MgRuSbO6 (P42nm) (at 600 K) was studied in r2SCAN meta-GGA, where its lattice contribution to the thermal conductivity along a within one grain of size 100 nm equals 6.1 W/(m·K), its b-axis lattice thermal conductivity of a single 100 nm grain equals 6.1 W/(m·K) and its κL along c in a single 100 nm grain equals 6.3 W/(m·K).